formula; space group; system; functional; change in total supercell magnetisation on introducing a vacancy [Bohr magnetons]
Fe4AlSi3; P4/mmm; neutral Fe vacancy; r²SCAN; 0.00
Hf3GeNbO6(AsO4)3; Cm, no. 8; V_O⁰ defect; r²SCAN; 0.00
Si5As6O25; R3, no. 146; V_O⁰ defect; r²SCAN; 0.00
TlMn7O12; Im-3, no. 204; V_O⁰ defect; r²SCAN; 2
Ba2HfS4; I4/mmm, no. 139; V_S⁰ defect; r2SCAN+rVV10; 0.00
Ca5Sn2; Cccm, no. 66; V_Ca⁰ defect; r²SCAN; 0.00
Ca11LaCd10As9Se9; Cm, no. 8; V_Se⁰ defect; r2SCAN+rVV10; 0.00
Li2HfO3; C2/c; neutral O vacancy; r²SCAN; 0.00
PdCu2Be6; Imma, no. 74; V_Be⁰ defect; r2SCAN+rVV10; 0.00
Sr12Ca4BiAs3Te10; R3m, no. 160; V_Te⁰ defect; r2SCAN+rVV10; 0.00
Hf3IrPtCuInSnSb; P3m1, no. 156; V_Cu⁰ defect; r²SCAN; 0.00
ScHf5N4; C2/m, no. 12; V_N⁰ defect; r²SCAN; 0.00